CaLuAgTe3 (#160) by an optimally tuned hybrid (PBE-based, with a spin-orbit correction) => calculated lowest direct band gap minus fundamental band gap from the optimally tuned hybrid 1.04 eV